Calculated properties

GeTe2 [I-42d] / MACE-MPA-0 (machine-learned potential) (remark: doubtful: it relaxed to a cell whose proportions differ from the given one's by over 8%) / shear modulus (Hill average): 5.58 GPa / Young's modulus (Hill average): 14.90 GPa / elastic constant C11: 20.94 GPa / elastic constant C12: 8.22 GPa / elastic constant C13: 15.45 GPa / elastic constant C33: 21.16 GPa
TiTaMo2 [#99] / EAM (force field) / shear modulus (Hill average): 85.18 GPa / Young's modulus (Hill average): 223.6 GPa / elastic constant C11: 292.9 GPa / elastic constant C12: 155.4 GPa / elastic constant C13: 154.3 GPa / elastic constant C33: 276.6 GPa
Sr5Sb4O15 [#164] / MACE-MPA-0 (machine-learned potential) / shear modulus (Hill average): 27.36 GPa / Young's modulus (Hill average): 75.43 GPa / elastic constant C11: 202.7 GPa / elastic constant C12: 76.03 GPa / elastic constant C13: 54.89 GPa / elastic constant C33: 163.1 GPa
LiAgHgBr4 [#82] / PBEsol0 / shear modulus (Hill average): 4.82 GPa / Young's modulus (Hill average): 12.84 GPa / elastic constant C11: 17.32 GPa / elastic constant C12: 11.89 GPa / elastic constant C13: 10.92 GPa / elastic constant C33: 14.29 GPa
KIrSe2 [R-3m] / PET-OMAD-S (machine-learned potential) / shear modulus (Hill average): 32.46 GPa / Young's modulus (Hill average): 82.82 GPa / elastic constant C11: 144.1 GPa / elastic constant C12: 42.43 GPa / elastic constant C13: 37.76 GPa / elastic constant C33: 68.02 GPa
NiAuSn4 [#123] / MACE-MPA-0 (machine-learned potential) / shear modulus (Hill average): 16.91 GPa / Young's modulus (Hill average): 47.16 GPa / elastic constant C11: 100.7 GPa / elastic constant C12: 69.37 GPa / elastic constant C13: 54.89 GPa / elastic constant C33: 113.0 GPa
ordered Ba0.5Sr0.5Ca2PSb [#107] / AM05 / shear modulus (Hill average): 10.89 GPa / Young's modulus (Hill average): 28.85 GPa / highest zone-centre vibration of the computed cell: 331.7 cm⁻¹ / Poisson's ratio (Hill average): 0.325 / longitudinal speed of sound in a polycrystal: 3.622 km/s / transverse speed of sound in a polycrystal: 1.846 km/s
NaLa2TlSe2S2 [#10] / PET-OMat-S (machine-learned potential) / shear modulus (Hill average): 19.31 GPa / Young's modulus (Hill average): 49.05 GPa / highest zone-centre vibration of the computed cell: 225.3 cm⁻¹ / energy of mixing from NaLa2TlSe4 and NaLa2TlS4 in the P2/m structure: 8.969 meV/atom / Poisson's ratio (Hill average): 0.270 / longitudinal speed of sound in a polycrystal: 3.485 km/s
Ni7Li5 [#25] / MACE-MPA-0 (machine-learned potential) / shear modulus (Hill average): 34.93 GPa / Young's modulus (Hill average): 90.23 GPa / highest zone-centre vibration of the computed cell: 476.1 cm⁻¹ / Poisson's ratio (Hill average): 0.292 / longitudinal speed of sound in a polycrystal: 4.770 km/s / transverse speed of sound in a polycrystal: 2.587 km/s
MgCo2O3 [#71] / PET-OMat-S (machine-learned potential) (remark: not the ground state) / shear modulus (Hill average): 86.38 GPa / Young's modulus (Hill average): 218.3 GPa / highest zone-centre vibration of the computed cell: 571.8 cm⁻¹ / Poisson's ratio (Hill average): 0.264 / longitudinal speed of sound in a polycrystal: 7.073 km/s / transverse speed of sound in a polycrystal: 4.008 km/s
La2O3 [R-3c] / DFT-PBEsol / shear modulus (Hill average): 41.70 GPa / Young's modulus (Hill average): 110.7 GPa / elastic constant C11: 214.9 GPa / elastic constant C12: 123.6 GPa / elastic constant C13: 70.32 GPa / elastic constant C33: 103.8 GPa
ordered In0.2Ga0.6Al0.2P [#44] / PET-MAD-S 1.6 (machine-learned potential) / shear modulus (Hill average): 44.90 GPa / Young's modulus (Hill average): 112.6 GPa / Poisson's ratio (Hill average): 0.254 / Vickers hardness (empirical estimate): 6.780 GPa / longitudinal speed of sound in a polycrystal: 5.878 km/s / transverse speed of sound in a polycrystal: 3.376 km/s
AuAg2Sn [#119] / MACE-MPA-0 (machine-learned potential) / shear modulus (Hill average): 12.47 GPa / Young's modulus (Hill average): 35.42 GPa / elastic constant C11: 89.03 GPa / elastic constant C12: 60.74 GPa / elastic constant C13: 70.29 GPa / elastic constant C33: 87.50 GPa
Ba8La [I4/mmm] / MACE-MPA-0 (machine-learned potential) / shear modulus (Hill average): 6.14 GPa / Young's modulus (Hill average): 15.74 GPa / elastic constant C11: 21.27 GPa / elastic constant C12: 4.92 GPa / elastic constant C13: 9.36 GPa / elastic constant C33: 18.45 GPa
Cs3Al2GaBi3H3 [R3] / SevenNet-l3i5 (machine-learned potential) / shear modulus (Hill average): 6.91 GPa / Young's modulus (Hill average): 17.51 GPa / highest zone-centre vibration of the computed cell: 1534 cm⁻¹ / energy of mixing from CsGaBiH and CsAlBiH in the P3m1 structure: -1.007 meV/atom / Poisson's ratio (Hill average): 0.266 / longitudinal speed of sound in a polycrystal: 2.087 km/s
InGaNb2O8 [P2] / DFT-PBEsol / shear modulus (Hill average): 68.21 GPa / Young's modulus (Hill average): 182.6 GPa / highest zone-centre vibration of the computed cell: 796.5 cm⁻¹ / energy of mixing from InNbO4 and GaNbO4 in the P2/c structure: 13.28 meV/atom / Poisson's ratio (Hill average): 0.339 / longitudinal speed of sound in a polycrystal: 6.779 km/s